DFT results

Compound & Space group & Case & Theory & Remark & Result \\
\hline
ZrNb$_3$C$_4$ & R$\bar{3}$m & - & DFT-PBEsol & - & volume per atom 11.4 Å³/atom \\
Li$_2$CaGeO$_4$ & I$\bar{4}$2m & - & DFT-r2SCAN & - & magnetic moment per atom 0.00 μ_B/atom \\
CdV$_2$O$_6$ & C2/m & (111)-oriented surface & DFT-r2SCAN & - & specific surface energy 0.52 J/m2 \\
La$_2$N$_2$S & C2/c & gap: HSE06, wavelength: 589, thickness: 500 & r2SCAN+rVV10 with independent particles and HSE06's gap, at long wavelengths & - & static refractive index in the independent-particle approximation 2.83; static birefringence Δn (IPA) 0.144 \\
BaCuSn3 & I4mm & - & r2SCAN+rVV10, at 300 K with vibrations & - & equilibrium volume at 300 K (r2SCAN + phonons) 26.84 Å³/atom \\
CaAg8Zn4 & I4/mmm & - & DFT-PBEsol & - & modulus of rigidity 29 GPa; modulus of elasticity in tension 79 GPa \\
DyCd$_8$ & I4/mmm & - & DFT-r2SCAN & - & formation enthalpy -0.14 eV/atom \\
La$_{17}$Sc$_6$MoO$_{36}$ & P1 & ($\bar{1}$11)-oriented surface & DFT-r2SCAN & may be polar & specific surface energy 1.08 J/m2 \\
Cu2HgSiSeS3 & Pmn21 & - & r2SCAN+rVV10 & - & calculated density 5.59 g/cc; E$_{hull}$ (compound itself excluded from the hull) 35 meV/atom; cohesive energy 3.67 eV/atom \\
Ba$_3$SrNb$_2$O$_9$ & P6$_3$/mmc & - & DFT-HSE06 & - & calculated band gap E$_g$ 4.96 eV \\
As4S5 & P21/m & Al on As's site & r2SCAN+rVV10, against HSE06's band edges & - & acceptor level above the VBM 2.21 eV; ionisation energy of the defect's deepest level with respect to the closer band edge 0.32 eV \\
Ac$_3$AlSe$_6$ & Cmc2$_1$ & - & r2SCAN+rVV10 & - & magnetic moment per atom 0.00 μ_B/atom \\